Simulation summary

NbTaN2 [P-3m1], +0.75% biaxial strain in the (11-20) plane by GGA-PBEsol (remark: doubtful) → ⟨vF⟩ 4.436 10⁵ m/s
SiSe2 [P21/c], -2% uniaxial strain along [010] by r2SCAN meta-GGA → strain energy Es 0.699 meV per atom, tension-positive uniaxial stress -0.412 GPa
Ti4SrBa5O14 [Amm2], +0.5% uniaxial strain along [001] by r2SCAN meta-GGA → V/N 14.1 Å³/atom
Fe2PtPd3Ir2 [Pmmm] by MACE-MPA-0 (machine-learned potential) → V/N 14.5 Å³/atom
TaHfSeTe3 [Pm], +2% biaxial strain in the (001) plane by rVV10 → V/N 29.0 Å³/atom
V3NbNi2 [P4/mmm] by r2SCAN meta-GGA → DOS within ~0.2 eV of EF 1.410 states/eV per atom, C11 226.0 GPa, C12 227.9 GPa, C13 139.9 GPa, C33 301.9 GPa, C44 38.38 GPa
Co6TiSi5 [Cmmm] by GGA-PBEsol → V/N 10.7 Å³/atom
CaCd3O4 [Cmmm], +1% biaxial strain in the (001) plane by WC (remark: doubtful: the gap is so narrow that the bands may be crossed or inverted) → calculated E_gap 0.14 eV
VTaNb3N5 [Cm], +2% biaxial strain in the (001) plane by GGA-PBEsol (remark: doubtful: the average over energy may be far from the value at the Fermi level itself, and can even change the other way) → DOS within ~0.2 eV of EF 0.136 states/eV per atom
Cu4Pd [C2/m] by SevenNet-l3i5 (machine-learned potential) → Voigt–Reuss–Hill shear modulus 38.55 GPa, isotropic Young's modulus in the Voigt–Reuss–Hill (VRH) scheme 106.7 GPa, Poisson's ratio (Voigt–Reuss–Hill average) 0.385, longitudinal wave velocity of the polycrystalline aggregate 4.655 km s⁻¹, transverse sound velocity vt of the polycrystalline aggregate 2.016 km s⁻¹, Debye temperature from elastic constants 291.1 K
GeSi6C3 [R3m], at 4.5 GPa by r2SCAN+rVV10 → V/N 13.0 Å³/atom
MnAg2F6 [C2/m] by GGA-PBEsol → calculated E_gap 1.47 eV
CsTaO3 [Pm-3m] by vdW-DF3-opt1 (remark: doubtful) → hole effective mass mh* harmonically averaged over directions 0.597 mₑ
PtPd3CoMn5 [P4mm] by r2SCAN meta-GGA → V/N 14.4 Å³/atom
ZnLiNaS2 [P3m1] by r2SCAN meta-GGA → mass density 2.911 g/cm3, average nearest-neighbor distance ⟨dNN⟩ 2.440 Å, lattice parameter a 3.944 Å, lattice parameter c 6.752 Å, mean distance d_avg of the 4 nearest atoms from the Zn site 2.392 Å; vs measured: ZnLiNaS2 (P-3m1): density 2.885 g/cm³ (calculated from X-ray cell)
MgHg2Be2Te5 [I-4m2] by B3LYP → calculated E_gap 2.00 eV